Calculated properties

r2SCAN meta-GGA predicts that Rh₂NiCu₄ intermetallic (I4/mmm, no. 139) has a density of states within about 0.2 eV of the Fermi energy of 0.958 states/eV per atom, a spin polarisation in the vicinity of the Fermi level of -36.15 % and a max. atomic spin moment m_s of 0.693 μB.
r2SCAN-L gives scandium aluminum oxide (Sc₃AlO) (Pm3̄m, no. 221) (same cell size and shape as Sc₃GaO) a density of states within about 0.2 eV of the Fermi energy of 0.660 states/eV per atom.
OFR2 predicts that CaLa₂Ga₃ intermetallic (P4/mmm, no. 123) has a density of states within about 0.2 eV of the Fermi energy of 0.725 states/eV per atom.
r2SCAN meta-GGA predicts that CdLa3O (Pm-3m) (+2% uniaxial strain along [110]) (remark: doubtful) has a density of states within about 0.2 eV of the Fermi energy of 0.633 states/eV per atom.
GGA-PBEsol gives As₂BGaIn₂Sb₂ (Pmm2, no. 25) (same cell size and shape as In₂GaBSb₂P₂) a density of states within about 0.2 eV of the Fermi energy of 0.121 states/eV per atom.
r2SCAN meta-GGA gives B₄Co₂LaRu₂Y (C222, no. 21) (uniaxial ε_[100] = +1.5%, ε_⊥ = 0) a density of states within about 0.2 eV of the Fermi energy of 0.235 states/eV per atom, a strain energy of 3.138 meV atom⁻¹ and a uniaxial stress (tension positive) of 4.824 GPa.
PBEsol+SOC gives TaIr intermetallic (P4/mmm, no. 123) a density of states within about 0.2 eV of the Fermi energy of 0.758 states/eV per atom, a mean Fermi velocity ⟨v_F⟩ of 6.085 10⁵ m/s, a modulus of rigidity (Hill average) of 119.5 GPa, a Young's modulus (Voigt–Reuss–Hill average) of 316.2 GPa, a single-crystal elastic constant C11 of 480.3 GPa and a single-crystal elastic constant C12 of 168.6 GPa.
r2SCAN+SOC gives LaAg2Al (Fm-3m) a density of states within about 0.2 eV of the Fermi energy of 0.395 states/eV per atom and a mean Fermi velocity ⟨v_F⟩ of 5.843 10⁵ m/s.
r2SCAN meta-GGA gives Cu₂Al₅ intermetallic (C2/m, no. 12) a density of states within about 0.2 eV of the Fermi energy of 0.320 states/eV per atom.
OFR2 predicts that lanthanum gold silicide (LaAuSi) (P6₃mc, no. 186) has a density of states within about 0.2 eV of the Fermi energy of 0.480 states/eV per atom.
r2SCAN meta-GGA predicts that LaNi₂Ga₂ intermetallic (I4/mmm, no. 139) has a density of states within about 0.2 eV of the Fermi energy of 0.850 states/eV per atom.
mTASK gives CNVW (Pm, no. 6) (same cell size and shape as TaWCN) a density of states within about 0.2 eV of the Fermi energy of 0.098 states/eV per atom.
In experiments on unstrained MnAu2 (CaC2 type, I4/mmm), the ordered moment is 3 μB (for Mn). DFT-LDA gives MnAu₂ intermetallic (I4/mmm, no. 139) (same cell size and shape as TiAu₂) a density of states within about 0.2 eV of the Fermi energy of 0.357 states/eV per atom, a mean Fermi velocity ⟨v_F⟩ of 6.990 10⁵ m/s, a spin polarisation in the vicinity of the Fermi level of -10.61 % and a max. atomic spin moment m_s of 3.629 μB.
HSE06 hybrid DFT gives AuZnIn intermetallic (F4̄3m, no. 216) a density of states within about 0.2 eV of the Fermi energy of 0.298 states/eV per atom, a mean Fermi velocity ⟨v_F⟩ of 14.34 10⁵ m/s, a modulus of rigidity (Hill average) of 14.71 GPa, a Young's modulus (Voigt–Reuss–Hill average) of 41.56 GPa, a single-crystal elastic constant C11 of 94.21 GPa and a single-crystal elastic constant C12 of 71.36 GPa.
DFT-LDA predicts that iridium germanide (Ir₃Ge) (I4/mcm, no. 140) (same cell size and shape as Ir₃Si) has a density of states within about 0.2 eV of the Fermi energy of 0.547 states/eV per atom.
TPSS predicts that TiRhAl₂ intermetallic (I4/mmm, no. 139) (at 4.5 GPa) has a density of states within about 0.2 eV of the Fermi energy of 0.793 states/eV per atom, a mean Fermi velocity ⟨v_F⟩ of 2.323 10⁵ m/s, a spin polarisation in the vicinity of the Fermi level of 77.51 % and a max. atomic spin moment m_s of 0.922 μB.